{"formula": "interstitial Fe atom in amorphous hydrogenated silicon nitride, a-SiN:H, containing 20 at.% H", "case": "mean over the most stable site of each cell", "xc": "DD-PBE0 on r2SCAN geometries", "remark": "not checked against measurements; the glass is a bond-switching model; this method may prefer other sites; the guest binds to a flaw of the glass in some cells", "(1-/0) acceptor level above the valence band [eV]": 4.29}
{"formula": "wurtzite AlN", "sg": "P63mc", "case": "B on Al's site next to Li on Al's site, charge -1, spin 1/2, about C1 symmetry, nucleus: N with 1 B at 1.60 Å and 2 Al at 1.95 to 1.96 Å, with the most spin", "xc": "r2SCAN on HSE06 geometries", "remark": "in a test radical the isotropic part was over 25% off the all-electron value", "¹⁴N isotropic hyperfine coupling constant [MHz]": 49.7, "nitrogen-14 anisotropic hyperfine parameter (A∥ − a)/2 [MHz]": 35.8}
{"formula": "otherwise clean AlSb(110) surface", "case": "reaction H2(g) + Cl* → H* + HCl(g) (exchange with a surface group; the molecule's H atom bonds to the surface group's Cl atom, and the rest of the molecule stays on the surface) at a surface Al atom, co-adsorbed H on an adjacent Sb, slab supercell with 1.61 nm² surface area per side", "xc": "HSE06-D3(BJ)//r2SCAN+rVV10", "remark": "not checked against measurements", "E_act, measured from the start of the reaction coordinate [eV]": 1.83, "energy of the transition state above the separated reactants [eV]": 1.68, "overall energy barrier including desorption (largest rise from any state to a later one) [eV]": 1.83}
{"formula": "diamond cubic Si", "sg": "Fd-3m, No. 227", "case": "fluorine at an interstitial site adjacent to a substitutional platinum impurity, spin-polarized, total moment 0 μB at charge state +1 and 1 μB at charge state 0, not the lowest-energy structure but a metastable one at charge state +1", "xc": "HISS", "remark": "such values missed their lab check", "spectral width of the emission at T = 0 K (e⁻ capture, initial q = +1) [eV]": 0.12, "PL FWHM (0 K, hole capture, initial charge 0) [eV]": 0.13}
{"formula": "Ru", "sg": "P63/mmc, No. 194", "case": "W-H pair (W on Ru's site and interstitial H), supercell with 96 lattice sites", "xc": "r2SCAN", "remark": "not checked against measurements", "binding energy of the lowest-energy configuration found (positive = attractive) [eV]": 0.022}
{"formula": "monoclinic Ga2O3", "case": "magnesium substituting for gallium adjacent to iron substituting for gallium, charge 0, spin 2, on the Ga site with 6 O at a mean 2.00 Å and the Ga site with 6 O at a mean 2.00 Å, about C1 symmetry, nucleus: Fe with 6 O at 1.79 to 2.10 Å, part of the defect and with the most spin", "xc": "DD-PBE0 on HSE06 geometries", "∫(ρ↑ − ρ↓) dV over the atom's Voronoi cell [electrons]": 3.652}
{"formula": "NiSi2", "sg": "Fm-3m, No. 225", "case": "titanium at an interstitial site", "xc": "optB86b-vdW on r2SCAN geometries", "remark": "not checked against measurements", "solution energy of Ti relative to bulk Ti [eV]": -0.65}
{"formula": "Mo(N(CH3)2)4* → Mo(CH3NCH2)(N(CH3)2)3* + H* on O-precovered Mo(321) (10.8 O/nm²)", "case": "slab cell with a surface area of 1.67 nm²", "xc": "harmonic transition-state theory on r2SCAN+rVV10//rev-vdW-DF2", "remark": "the same calculation in rev-vdW-DF2 missed its lab check on clean surfaces' barriers; the layer rearranges into a higher form than its reference, and a lower one may exist; may be too fast, as any rise to the separated fragments isn't counted", "log10(k_1/s⁻¹), forward step, T = 200 °C": 8.5, "log10(k_1/s⁻¹), forward step, T = 300 °C": 9.2, "log10(k_1/s⁻¹), forward step, T = 400 °C": 9.8, "log10 of the reactive sticking coefficient at 300 °C, neglecting site blocking by the layer": 0.0}
{"formula": "ordered In0.25Al0.75P", "sg": "P-43m, No. 215", "case": "molybdenum substituting for aluminum, ordered alloy", "xc": "r2SCAN with HSE06 band edges", "remark": "such peaks were too low in GaN", "peak emission energy E_em for hole capture at charge 0 (if radiative) [eV]": 1.17}
{"formula": "hydroxylated hexagonal La2O3(0001), with 10.0 OH per nm²", "case": "band of the O-H stretch of weakly hydrogen-bonded OH bonded to three La (the lower in wavenumber of 2 such; one mode per cell) at the reacting site after the step O-HfCl3* + H2O → O-HfCl2(OH)* + HCl (earlier: HfCl4 binds at O-H and loses Cl as HCl), 1.2 nm² cell", "xc": "PBEsol", "remark": "not checked against measurements; one of several forms of this termination; the product may have lower forms", "I_IR per cell (E ⊥ surface) [km/mol]": 60}
{"formula": "gaseous ZrF4(C2H4)", "case": "name: (ethylene)tetrafluorozirconium", "xc": "binary-encounter-Bethe (BEB) theory on G0W0 levels//ωB97X-D3(BJ)", "remark": "not checked against measurements", "total electron-impact ionization cross section at 12 eV [Å²]": 0.0141, "total electron-impact ionization cross section at 15 eV [Å²]": 0.357, "total electron-impact ionization cross section at 20 eV [Å²]": 2.74, "total electron-impact ionization cross section at 30 eV [Å²]": 6.97, "total electron-impact ionization cross section at 50 eV [Å²]": 11.2, "total electron-impact ionization cross section at 70 eV [Å²]": 12.9}
{"formula": "second transition state in the aqueous cleavage of the Si-Si bond of SiH2-Si on an edge of a ten-atom cage cut from silicon and capped with H, as on a (100) face (a cluster model of silicon) by water (helped by NH3)", "case": "3 further explicit waters, etchant at 1 mol/L, direct path with no adduct; at this point: H transfer", "xc": "ωB97M-V/SMD//B3LYP-D4", "q_IAO(central Si) [e]": 0.87, "intrinsic atomic orbital (IAO) charge of the departing silicon [e]": -0.18}
{"formula": "dissociation of adsorbed NH into adsorbed H and N on NH-covered Rh(211) (precoverage 9.4 nm⁻²)", "case": "slab cell with a surface area of 1.07 nm²", "xc": "r2SCAN+rVV10//rev-vdW-DF2", "remark": "the same calculation in rev-vdW-DF2 missed its lab check on clean surfaces' barriers; the layer rearranges into a higher form than its reference, and a lower one may exist; the slab's lower magnetic state isn't used", "reverse reaction barrier with respect to separately adsorbed products [eV]": 0.63}
{"formula": "h-BN", "case": "boron vacancy adjacent to oxygen substituting for nitrogen, at the measured lattice, charge -1, spin 1/2, about C2v symmetry, nucleus: N with 3 B at 1.43 to 1.47 Å, 2.47 Å from the atom with the most spin, mean of 2 alike", "xc": "r2SCAN on HSE06 geometries", "remark": "in a test radical the isotropic part was over 25% off the all-electron value", "¹⁴N isotropic hyperfine coupling constant [MHz]": 8.11, "nitrogen-14 anisotropic hyperfine parameter (A∥ − a)/2 [MHz]": 1.32}
{"formula": "a-Si2N2O", "case": "reaction Si-N + CH3OH → Si-OCH3 + H-N of one molecule with one Si-N bond, representative scissile bond of 1.72 Å, attacked Si center 4-fold coordinated by N, departing N 3-fold by Si, angled 118° and 128° from that bond", "xc": "r2SCAN on r2SCAN+rVV10 geometries", "remark": "barely checked against measurements; a learned potential made the glass; other bonds change too; probably about 0.2 eV too low, to judge by coupled cluster on molecules; the attacked bond doesn't fully break", "barrier height ΔE‡ relative to the infinitely separated molecule and glass [eV]": 3.83, "activation energy E_a from the lowest-energy pre-reaction state at the bond [eV]": 0.65}
{"formula": "Zn impurity at the fcc Ir Σ9 (114)[1-10] symmetric tilt GB", "case": "solute coverage 0.8 atoms/nm²", "xc": "RPBE", "remark": "the same calculation in r2SCAN missed its lab check; a lower structure may exist", "segregation energy at the most stable site, relative to the most stable site in bulk Ir (negative = bound) [eV]": -0.47}
{"formula": "substitutional S on the O site near the interface of amorphous HfO2 on monolayer MoS2", "case": "z = 0.9 Å into a-HfO2 (z = 0 at interface 2), bonding neighbors: 3 Hf", "xc": "HISS", "remark": "one site in one model; a metastable level in HSE06; includes a wider rearrangement of the stack; not converged with the cell's size; the same calculation in HSE06 missed its lab check", "CTL (+4/+3) referenced to the VBM of single-layer MoS2 [eV]": 1.55}
{"formula": "hydroxylated α-Al2O3(1-102), with 4.1 terminal OH and 4.1 bridging OH per nm²", "case": "band of the Si-O stretch of O bonded to Al and Si (mixed with the Al-O stretch of O bonded to Al and Si; one mode per cell) at the reacting site after the step O-H* + SiMe3(NMe2) → O-SiMe3* + HNMe2, 1.2 nm² cell", "xc": "PBEsol", "remark": "not checked against measurements; the product may have lower forms", "I_IR per cell (E ⊥ surface) [km/mol]": 190}
{"formula": "baddeleyite-type HfO2", "case": "tungsten substituting for hafnium adjacent to lanthanum substituting for hafnium, charge -2, spin 3/2, about C1 symmetry, nucleus: Hf with 7 O at 2.06 to 2.19 Å, 3.2 Å from the atom with the most spin", "xc": "HSE06", "remark": "hardly checked against measurements for such a metal; the isotropic part lacks core polarization", "¹⁷⁷Hf A-tensor eigenvalue of smallest magnitude [MHz]": 7.25, "principal component of A(¹⁷⁷Hf) with the second-largest magnitude [MHz]": 7.54, "largest-magnitude principal value of the ¹⁷⁷Hf hyperfine tensor [MHz]": 7.78}
{"formula": "4H-SiC", "sg": "P63mc", "case": "vacancy of C next to interstitial H, on the hexagonal site of C, net spin 0 μB at charge +3 and 1 μB at charge +2, in a metastable form at charge +3", "xc": "DD-r2SCAN", "remark": "one charge is never the lowest (negative U); such values missed their lab check", "vertical emission energy for radiative electron capture at charge state +3 [eV]": 1.79, "vertical optical ionization energy, electron to the conduction band, initial charge state +2 [eV]": 3.24, "photon energy of vertical emission on hole capture at charge +2, if radiative [eV]": 0.26, "E_abs for hole photoemission to the valence band from q = +3 (vertical) [eV]": 1.71}
{"formula": "a-In-Ga-O (cation ratio In:Ga = 1:5)", "case": "O atom (bonded to 1 In and 2 Ga; 2.45 Å from the defect) at interstitial H (charge +1; as a hydroxyl; nearest metals Ga at 2.4 Å, Ga at 2.6 Å, Ga at 2.7 Å, In at 2.8 Å and In at 2.9 Å)", "xc": "r2SCAN", "remark": "such values missed their lab check; a learned potential made the glass", "C_Q(¹⁷O) [MHz]": 5.31, "quadrupolar asymmetry parameter η_Q": 0.44}
{"formula": "Mg-on-Ga substitution close to the Al2O3/GaN(0001) heterointerface", "case": "3.5 Å from the Al2O3/Ga-face GaN(0001) interface (interface 1), on the GaN side", "xc": "TASK", "remark": "one site in one model; one charge is only metastable; involves a charge at which the stack's own anions bond to each other; the same calculation in HSE06 missed its lab check", "defect transition level (+1/0) above E_V of GaN [eV]": -0.58, "defect transition level (+1/-1) above E_V of GaN [eV]": -0.37}
{"formula": "O vacancy with added 2 H near the interface of SiO2 on the polar faces of 4H-SiC", "case": "3.1 Å into a-SiO2 from interface 1, SiO2/4H-SiC(0001) (Si face)", "xc": "HSE06", "remark": "one site in one model; a metastable level; the passivant doesn't stay bonded at the defect; this method missed its lab check", "position of the +4/+3 charge transition level relative to the valence-band maximum of 4H-SiC [eV]": 0.21}
{"formula": "the reaction Al(CH3)2Cl* + CuCl* → Al(CH3)2Cl2* + Cu* on Al/Cu-terminated η2-CuAl(001) (axes b < c < a)", "xc": "rev-vdW-DF2", "remark": "this method missed its lab check", "barrier height from the separately adsorbed reactants [eV]": 0.86}
{"formula": "bare Cu(110) surface", "case": "Cl atom (in ClH2Si; bonded to Si) of the adsorbed product of the step SiH2Cl2 → SiH2Cl* + Cl*, surface concentration Γ = 0.93 nm⁻²", "xc": "r2SCAN on r2SCAN+rVV10 geometries", "remark": "the product may have lower forms", "Bader effective charge of chlorine in the ground state [e]": -0.75, "final-state Bader charge of Cl, including the core-hole charge [e]": -0.08, "Bader electrons gained by the adsorbate upon core-hole creation (overestimates the charge transfer)": 0.65}
{"formula": "one Br_N substitutional defect at 4.8 Å depth under the ε-TaN(10-11) surface with N termination", "xc": "RPBE on rescaled rev-vdW-DF2 geometries", "remark": "the same calculation in rev-vdW-DF2 missed its lab check on pure metals", "substitution energy of Br for N, Br from gaseous HBr minus ½ H2, N returned to gaseous NH3 minus 3/2 H2 [eV]": 7.55}
{"formula": "reaction AlH3(N(CH3)3)* → AlH3* + N(CH3)3* on Al-terminated RuAl(100) precovered with 13.0 F per nm²", "case": "slab cell with a surface area of 1.07 nm²", "xc": "harmonic transition-state theory on r2SCAN+rVV10//rev-vdW-DF2", "remark": "the same calculation in rev-vdW-DF2 missed its lab check on clean surfaces' barriers; the layer rearranges into a higher form than its reference, and a lower one may exist; an adsorbed state may be short-lived; the surface itself rearranges; only an estimate, as no saddle converged; may be too fast, as any rise to the separated fragments isn't counted", "log10(k_1/s⁻¹), forward step, T = 200 °C": -1.1, "log10(k_1/s⁻¹), forward step, T = 300 °C": 1.4, "log10(k_1/s⁻¹), forward step, T = 400 °C": 3.1}
{"formula": "bixbyite In2O3", "sg": "Ia-3", "case": "Ga on In's site next to interstitial O, in its lowest form at each charge", "xc": "DD-r2SCAN", "remark": "the supercell may bias an open shell's anisotropy; not checked against measurements", "(dE_f/dε_∥)_min over orientations, (001) biaxial strain, tension positive, q = +1, E_F = E_VBM [meV/%]": -36, "maximum dE_f/dε over defect orientations for biaxial tensile strain in the (001) plane, q = +1, E_F at the VBM [meV/%]": 27, "strain derivative of the defect formation energy for uniaxial stress along [110] (tensile strain positive), charge state +1, E_F at the VBM, minimum over defect orientations [meV/%]": -62, "max. dE_f/dε over orientations (uniaxial stress ∥ [110], tensile ε > 0, q = +1, E_F = E_VBM) [meV/%]": 37}
{"formula": "the reactant complex of the gas-phase abstraction Mo(PhMe)2 + CH3 → Mo(cyclo[C(CH2)CHCHCHCHCH])(PhMe) + CH4", "case": "doublet", "xc": "PW6B95-D3(BJ)//ωB97X-D3(BJ)", "remark": "not checked against measurements", "H_rel (298 K, separated reactants as zero) [kJ/mol]": -6.7}
{"formula": "amorphous In-Ga-Zn oxide (In:Ga:Zn = 3:2:1)", "case": "Ga atom (bonded to 4 O; 3.53 Å from the defect) at an O vacancy (charge +2; the missing O was bonded to 1 In, 2 Ga and 1 Zn; nearest metals In at 2.3 Å, Ga at 2.3 Å, Ga at 2.4 Å, Zn at 2.9 Å and Ga at 3.0 Å)", "xc": "r2SCAN", "remark": "such values missed their lab check; a learned potential made the glass", "NQCC C_Q for Ga-71 [MHz]": 11.7, "quadrupolar asymmetry parameter η_Q": 0.89}
{"formula": "HfF4 (-111) surface", "case": "reaction Hf(hfac)2* + 2 F* → Hf vacancy + HfF2(hfac)2(g) at a top Hf atom (originally bonded to 6 F), 1.78 nm² slab cell", "xc": "RPBE//r2SCAN+rVV10", "remark": "not checked against measurements", "energy to desorb the etch product [eV]": 0.17}
{"formula": "rhombohedral TiBaO3", "case": "cobalt at an interstitial site", "xc": "HSE06", "remark": "a lower state may be missing; less sure for a partly filled d or f shell; an unsure finite-size correction; the carriers may be the host's own; a charge may not be stable; the host's gap is unsure; this method missed its lab check", "(3+/5+) transition level above the valence band [eV]": 0.39, "(3+/5+) transition level below the conduction band [eV]": 3.77}